{"formula": "cubic AsMo6Si", "sg": "Pm-3", "xc": "WC", "remark": "doubtful: it includes the strain energy of another functional's geometry", "energy of formation [eV per atom]": -0.19}
{"formula": "orthorhombic CoFe2Pt", "sg": "Pmmm", "xc": "SevenNet-0 (machine-learned potential)", "energy of formation [eV per atom]": -0.11}
{"formula": "WGeSi", "sg": "Fdd2", "xc": "PBEsol", "energy of formation [eV per atom]": -0.08}
{"formula": "cubic tin ditelluride (SnTe2)", "sg": "Fd-3m", "xc": "SCAN", "energy of formation [eV per atom]": -0.05}
{"formula": "rhombohedral Mg2O7Zn5", "sg": "R3m", "xc": "MACE-MPA-0 (machine-learned potential)", "energy of formation [eV per atom]": -1.91}
{"formula": "trigonal GeO8Si2Ti", "sg": "P3m1", "xc": "SCAN", "remark": "doubtful: it includes the strain energy of another functional's geometry", "energy of formation [eV per atom]": -2.70}
{"formula": "SnSi3C2Ge2", "sg": "P3m1", "xc": "LDA", "remark": "doubtful: it includes the strain energy of another functional's geometry", "energy of formation [eV per atom]": 0.27}
{"formula": "trigonal HgS4Zn3", "sg": "P3m1", "xc": "PBEsol", "energy of formation [eV per atom]": -0.63}
{"formula": "monoclinic AlGaInSb3", "sg": "Cm", "case": "relaxed from Cm polymorph 2", "xc": "MACE-MPA-0+D3(BJ) (machine-learned potential)", "energy of formation [eV per atom]": -0.08}
{"formula": "cubic Cl4CuNa3", "sg": "P-43m", "xc": "PBE", "energy of formation [eV per atom]": -1.43}
{"formula": "HgPbF6", "sg": "P4/mmm", "xc": "PBE+D3(BJ)", "energy of formation [eV per atom]": -1.63}
{"formula": "orthorhombic Al2BaO6Sn", "sg": "Imm2", "xc": "PBE", "energy of formation [eV per atom]": -2.36}
{"formula": "orthorhombic SeTeW", "sg": "Pnnm", "xc": "PBE", "remark": "doubtful: it includes the strain energy of another functional's geometry", "energy of formation [eV per atom]": -0.30}
{"formula": "hexagonal S4SnW", "sg": "P-6m2", "xc": "PBE+D3(BJ)", "energy of formation [eV per atom]": -0.51}
{"formula": "orthorhombic Ba2O9Sn3Sr", "sg": "Cmmm", "xc": "PBE", "energy of formation [eV per atom]": -2.04}
{"formula": "monoclinic Al3InO6", "sg": "Pc", "xc": "SevenNet-0+D3(BJ) (machine-learned potential)", "energy of formation [eV per atom]": -2.67}
{"formula": "NbMo3Se8", "sg": "Pmm2", "xc": "LDA", "remark": "doubtful: it includes the strain energy of another functional's geometry", "energy of formation [eV per atom]": -0.75}
{"formula": "orthorhombic Ge5S4Se", "sg": "Immm", "xc": "PBE", "energy of formation [eV per atom]": -0.20}
{"formula": "AlC3Nb4 MAX phase", "xc": "MACE-MPA-0 (machine-learned potential)", "energy of formation [eV per atom]": -0.58}
{"formula": "Zr6AlSb", "sg": "C2/m", "xc": "PBE", "remark": "doubtful: it includes the strain energy of another functional's geometry", "energy of formation [eV per atom]": -0.29}
{"formula": "hexagonal SiTiW", "sg": "P-62m", "xc": "SevenNet-0 (machine-learned potential)", "energy of formation [eV per atom]": -0.58}
{"formula": "trigonal FeINiSb", "sg": "P3m1", "xc": "PBEsol", "energy of formation [eV per atom]": 0.10}
{"formula": "B3 zinc oxide", "xc": "rev-vdW-DF2", "energy of formation [eV per atom]": -1.58, "experiment": "ZnO (P63mc): formation enthalpy = -348.28 kJ/mol (298.15 K)"}
{"formula": "Pb2ZrTiO6", "sg": "P4mm", "xc": "PBEsol", "remark": "doubtful: it includes the strain energy of another functional's geometry", "energy of formation [eV per atom]": -2.44}
{"formula": "Ba3ZrSn2O9", "sg": "P-3m1", "xc": "r2SCAN", "energy of formation [eV per atom]": -2.86}
{"formula": "rhombohedral C2NbV", "sg": "R-3m", "xc": "PBE", "energy of formation [eV per atom]": -0.52}
{"formula": "tetragonal Ge5Si4Sn", "sg": "I-4", "xc": "PBEsol", "energy of formation [eV per atom]": 0.03}
{"formula": "tetragonal C5Si4Sn", "sg": "I-4m2", "xc": "PBE", "energy of formation [eV per atom]": 0.01}
{"formula": "trigonal MoSe2V", "sg": "P-3m1", "xc": "PBE", "remark": "doubtful", "energy of formation [eV per atom]": -0.21}
{"formula": "trigonal C5Ge3Si5Sn3", "sg": "P3m1", "xc": "rSCAN", "remark": "doubtful: it includes the strain energy of another functional's geometry", "energy of formation [eV per atom]": 0.42}
{"formula": "damiaoite (In2Pt)", "xc": "PBEsol", "energy of formation [eV per atom]": -0.49}
{"formula": "monoclinic Ge8S3Se4Te", "sg": "Pm", "xc": "PBE", "remark": "doubtful: it includes the strain energy of another functional's geometry", "energy of formation [eV per atom]": -0.21}